Calculated properties

When Cd on Ga's site next to interstitial H in zinc-blende GaP (F-43m) (charge -1, spin 1/2, about C3v symmetry, nucleus: P with 1 H at 1.51 Å, 3 Ga at 2.35 to 2.36 Å and 1 Cd at 2.68 Å, 1.51 Å from the atom with the most spin) is calculated with HSE06 hybrid DFT (remark: this charge is never the stable one; the isotropic part lacks core polarization), the smallest-magnitude principal value of the ³¹P hyperfine tensor is -56.6 MHz, the intermediate-magnitude principal value of the ³¹P hyperfine tensor is -88.9 MHz and the largest-magnitude eigenvalue of A(³¹P) is -88.9 MHz.